Computed values

Boltzmann equation in r2SCAN run on Y2FeSbO7 (Imma, orthorhombic) (remark: without scattering by spins) finished: max-to-min anisotropy ratio of the phonon thermal conductivity at 300 K from r²SCAN BTE calculations = 1.17, smallest principal value of the lattice thermal conductivity tensor at 300 K from the Boltzmann transport equation with r²SCAN = 1.99 W/m·K, lattice thermal conductivity (κ_xx + κ_yy + κ_zz)/3 at 300 K in r2SCAN = 2.19 W/m·K
Boltzmann equation in r2SCAN run on MnSnF6 (R-3, rhombohedral) (remark: without scattering by spins) finished: max-to-min anisotropy ratio of the phonon thermal conductivity at 300 K from r²SCAN BTE calculations = 1.38, smallest principal value of the lattice thermal conductivity tensor at 300 K from the Boltzmann transport equation with r²SCAN = 3.17 W/m·K, lattice thermal conductivity (κ_xx + κ_yy + κ_zz)/3 at 300 K in r2SCAN = 3.57 W/m·K
Boltzmann equation in r2SCAN run on Mn5O8 (C2/m, monoclinic) (remark: without scattering by spins) finished: max-to-min anisotropy ratio of the phonon thermal conductivity at 300 K from r²SCAN BTE calculations = 1.77, r2SCAN phonon thermal conductivity κ_ph in the direction of poorest heat conduction at 300 K = 8.40 W/m·K, average lattice thermal conductivity at 300 K from the Boltzmann transport equation with r2SCAN = 12.41 W/m·K
Boltzmann equation in r2SCAN run on Hg2ZnSe3 (Cc, monoclinic) (remark: without scattering by electrons) finished: max-to-min anisotropy ratio of the phonon thermal conductivity at 300 K from r²SCAN BTE calculations = 1.43, r2SCAN phonon thermal conductivity κ_ph in the direction of poorest heat conduction at 300 K = 0.427 W/m·K, average lattice thermal conductivity at 300 K from the Boltzmann transport equation with r2SCAN = 0.52 W/m·K